First-principles data

Within r2SCAN, Ga on Al's site next to interstitial O in α-Al2O3 in R-3c (in its lowest form at each charge) (remark: not checked against measurements) is found to have a relaxation volume of the defect with charge -2, electron chemical potential at the VBM of 14.0 Å³, a V_rel (q = -2, E_F = CBM) of -1.9 Å³, a dE_f/dε_∥ ((001) biaxial strain, tension positive, charge state -2, E_F = E_VBM) of -592 meV/%, a strain derivative of the defect formation energy for uniaxial stress along [100] (tensile strain positive), charge state -2, E_F at the VBM, minimum over defect orientations of -224 meV/% and a max ∂E_form/∂ε for [100] uniaxial stress, tension positive, maximum taken over orientations, charge state q = -2, ε_F = VBM of -193 meV/%.
F on O's site next to In on Hf's site in monoclinic HfO2 in P21/c (in its lowest form at each charge) was studied in HSEsol (remark: not checked against measurements), where its relaxation volume in charge state 0 equals 3.0 Å³, its formation energy sensitivity to equibiaxial tensile strain in the (001) plane for the defect with charge 0, ∂E_form/∂ε equals -44 meV/% and its strain derivative of the defect formation energy under uniaxial tension along [100], charge state 0 equals -21 meV/%.